Calculated properties

Q: What does PBEsol on HSE06 geometries give for Ta in an interstitial position (Taᵢ) in gallium arsenide GaAs (charge +2, spin 3/2, about Td symmetry, nucleus: As with 4 Ga at 2.37 to 2.47 Å, 5.05 Å from the atom with the most spin, mean of 4 alike) (remark: the isotropic part lacks core polarization; in a test radical the isotropic part was over 25% off the all-electron value)?
A: The isotropic part of the ⁷⁵As hyperfine interaction is 12.6 MHz and the ⁷⁵As dipolar hyperfine coupling A_dip (A∥ = A_iso + 2A_dip) is 0.67 MHz.